Formula  Symmetry  System  Method  Result
Heusler Ni2MnSn  Fm-3m  (110) surface, 6.3 Å film  PBEsol  near-Fermi-level density of states (DOS, window half-width ≈ 0.2 eV) 0.619 states/eV per atom; spin polarization near E<sub>F</sub> -12.12 %; largest atomic spin magnetic moment 3.769 μB
Al<sub>2</sub>NiRu  #123  (110) surface plane, 6.3 Å film  PBEsol  near-Fermi-level density of states (DOS, window half-width ≈ 0.2 eV) 0.509 states/eV per atom
C<sub>2</sub>Hf<sub>3</sub>N  #71  (001) surface plane, 19.4 Å film  PBE  near-Fermi-level density of states (DOS, window half-width ≈ 0.2 eV) 0.252 states/eV per atom
Ta2MoCo  Fm-3m  (110) surface, 8.8 Å film  PBEsol  near-Fermi-level density of states (DOS, window half-width ≈ 0.2 eV) 0.867 states/eV per atom; spin polarization near E<sub>F</sub> 9.55 %; largest atomic spin magnetic moment 0.764 μB